Simulation summary

Within r²SCAN+rVV10 on rescaled r²SCAN geometries, Ar trapped at a vacancy of Sc in ScAl (Pm-3m) (remark: not checked against measurements) is found to have a log₁₀ c$_{v}$ for 50% Ar trapping at 100 °C (c$_{v}$ in vacancies per host atom) of -51.1, a log₁₀ c$_{v}$ for 50% Ar trapping at 400 °C (c$_{v}$ in vacancies per host atom) of -28.5 and a log₁₀ c$_{v}$ for 50% Ar trapping at 800 °C (c$_{v}$ in vacancies per host atom) of -18.0.